Q: What does r²SCAN+SOC give for Sc8AlInSe2S4 (space group C2/m, #12) (remark: doubtful: it includes the strain energy of another functional's geometry)?
A: The Sc4InSeS2–Sc4AlSeS2 mixing energy (P2/m endmembers as reference) is 2.012 meV per atom.